r²SCAN predicts that Fe2Rh3Si (space group No. 164) has a maximum atomic magnetic moment μ_max of 3.31 μ_B, a magnetic polarization J of 1.22 T, a magnitude of the spin polarization at the Fermi level of 63 % and an energy of the lowest non-ferromagnetic order relative to the ferromagnetic state of 21 meV per magnetic atom.